First-principles data

compound, space group, theory, remark, energy of mixing from In3Ga and Mg3Ga in the I4/mmm structure [meV/atom]
Mg₂InGa, F222, MACE-MPA-0 (machine-learned potential), doubtful: the cell and its end members may not have kept one structure, -39.01